| crystal | case | theory | remark | (+1/0) charge transition level above the a-InGaZn4O7 VBM [eV] |
|---|---|---|---|---|
| In_Hf near the a-HfO2/a-InGaZn4O7 interface | 0.6 Å from interface 2 in a-HfO2, coordinated by 7 O | HISS | one site in one model; a metastable level in HSE06; involves a charge at which the stack's own anions bond to each other; not converged with the cell's size; the same calculation in HSE06 missed its lab check | 2.58 |